DFT results

Calculations on Na2PbZn2S4 in No. 12 with HSE06 yield an E_form of -0.87 eV/atom. Calculations on TiAuTl2 in No. 123 with HSE06 (remark: doubtful: it includes the strain energy of another functional's geometry) yield an E_form of 0.09 eV/atom. Calculations on AuGeSb in No. 216 with PBEsol yield an E_form of 0.02 eV/atom. Calculations on C6H10Cl4N4Pt in No. 2 with r²SCAN+D3(BJ) yield an E_form of -0.27 eV/atom. Calculations on Zr2NiSbP in P63/mmc with r²SCAN yield an E_form of -1.01 eV/atom. Calculations on CuAlS2 in R3m with HSE06 yield an E_form of -0.86 eV/atom. With HSE06, we obtain for Co6NiTa2Si2 in No. 156 an E_form of 0.11 eV/atom. Calculations on CdGe2ZnO4 in Cmmm with SevenNet-0 (machine-learned potential) yield an E_form of -0.86 eV/atom.